Within phonons at Γ and the response to a field (r2SCAN), ordered Mg0.25Zn0.75Te (space group I-42m, no. 121) is found to have a static dielectric constant εs (AMSET input) of 9.7 and an effective polar-mode energy Epo of 27 meV.
Cs2HgSe2 (space group I4/mmm) was studied in HSE06, where its formation energy equals -1.01 eV atom⁻¹.
barium yttrium tantalate (space group I4/m, no. 87) was studied in r2SCAN, where its lattice contribution to the thermal conductivity at 300 K, maximized over direction (Boltzmann equation, r2SCAN functional) equals 2.20 W/m·K.
Within HSE06, PtAgO2 (space group P2/m, no. 10) is found to have a magnetic moment of 0.00 μB per atom.
MgHgZn2S4 (space group I-4) was studied in HSE06, where its magnetic moment equals 0.00 μB per atom.
the HgAgSF(211) surface (space group Pmma, no. 51) was studied in r2SCAN, where its surface formation energy equals 0.30 J m-2.
potassium metaphosphate (space group Pnma, no. 62) was studied in HSE06, where its calculated smallest direct band-gap energy Eg,dir equals 6.69 eV, its density equals 2.35 g/cm3 and its energy relative to competing phases equals 12 meV/atom. Experiment gives KPO3 (phase not stated) a density of 2.45 g/cm³ (293 K).
Within r2SCAN, the (10-1) surface of TiNb2C3 (space group C2/m) is found to have a WF of 3.63 eV.
Ca3Al2As4 (space group C2/c) was studied in HSE06, where its calculated smallest direct band-gap energy Eg,dir equals 1.73 eV, its calculated band gap with SOC equals 1.70 eV, its density equals 3.60 g/cm3 and its energy relative to competing phases equals -20 meV/atom. As measured, it has a density of 3.71 g/cm³ (X-ray density, X-ray diffraction).
Mo6CaSe8 (space group R-3, no. 148) was studied in r2SCAN+rVV10, where its density equals 6.67 g/cm3, its energy relative to competing phases equals 13 meV/atom, its cohesive energy Ec equals 4.82 eV atom⁻¹ and its DOS at the Fermi level equals 0.52 per eV per atom.
Within HSE06, lithium orthotitanate (space group Cmcm, no. 63) is found to have an ion-clamped dielectric constant of 2.99, a lowest optical phonon frequency ω_opt(Γ) of 113 cm^-1 and a highest zone-centre phonon wavenumber with the longitudinal-optical (LO) correction of 874 cm^-1.
Ga4SrSe7 (space group Pc, no. 7) (temperature: 900, bands: hse06, carriers: holes, doping: 19) was studied in perturbation theory (r2SCAN), where its high-frequency dielectric constant used as input to AMSET equals 6.2.